Computed values

At the LDA level, ZrW2O8 in P-3m1 shows a CBM effective mass of 0.73 m0. According to AM05, Mg4Ag2InGaS8 in Amm2 has a CBM effective mass of 0.21 m0. According to r2SCAN, Mg₂SrBa₃Si₄O₁₄ in Cm has a CBM effective mass of 0.47 m0. At the vdW-DF3-opt1 level, PbSnGeBr₆ in P312 shows a CBM effective mass of 0.36 m0. According to HSE06, CuLiMgSiSTe₃ in P1 has a CBM effective mass of 0.37 m0. According to r2SCAN, Hg₂Cd₃SeTe₄ in Imm2 has a CBM effective mass of 0.04 m0. According to PBEsol, VCa₆S₇O in I4mm (remark: doubtful) has a CBM effective mass of 6.76 m0. At the TM level, V₂InYO₈ in I4̄m2 shows a CBM effective mass of 1.75 m0.